Computed values

[DFT-r2SCAN] SrHfxZr1−xO3 (x = 0.125) in I4/mcm, statistically disordered mixed crystal (remark: The cell didn't keep the structure that is given, since the atoms of one kind of site moved 0.37 Å together, so its values are those of a distorted form): enthalpy of formation = -3.60 eV per atom